Simulation summary

zincblende AsIn [#216], Sb_In center, charge state +2 | GGA-PBEsol | shortest Sb–As distance around Sb (×4): 2.65 Å
zincblende AsGa, Sb_Ga center, q = +1, spin S = 1/2 | HSE06 (remark: from a small supercell, whose images affect the defect strongly) | distance between Sb and its nearest As neighbour: 2.66 Å | bond-stretching force constant k between Sb and its nearest As neighbor: 6.2 eV/Å² | d(Sb–As) for the 2nd–4th nearest As atoms: 2.66 Å | radial force constant k_r between Sb and each of the 2nd to 4th closest neighbouring As atoms: 5.2 eV/Å²